First-principles data

At the r2SCAN meta-GGA level, the (1 1 0) surface plane of ordered Mg0.4Zn0.6O (Pna21) shows a surface energy per unit area of 1.3 J m⁻². According to r2SCAN meta-GGA, HgZn6Ge7F42 (R-3) has a K0 of 35 GPa. At the r2SCAN meta-GGA level, BeCN2 (Pbcm) shows a volume of 10 Å³/atom. At the r2SCAN meta-GGA level, Ba8Bi3AsSe2 (C2) shows an ε_elec from r2SCAN of 8.31. At the r2SCAN meta-GGA level, Ba2Mg4Cu6Si3 (R-3m) (remark: the magnetic order is undecided) shows a largest atomic magnetic moment of 0.04 Bohr magnetons, a μ_0M_s of 0.02 T and an unsigned degree of spin polarisation at EF of 22 %. At the r2SCAN meta-GGA level, MgPtCd (F-43m) shows a G-modulus of 20.3 GPa and a tensile modulus of 56.3 GPa. At the r2SCAN meta-GGA level, CdIn3GeN5 (P2221) shows a K0 of 148 GPa. At the r2SCAN meta-GGA level, Zr2MnSb3 (P-4m2) (remark: the magnetic order is undecided) shows a largest atomic magnetic moment of 4.09 Bohr magnetons, a μ_0M_s of 0.32 T, an unsigned degree of spin polarisation at EF of 28 % and a ferromagnetic stabilization energy relative to the lowest competing magnetic order of 2 meV per magnetic atom.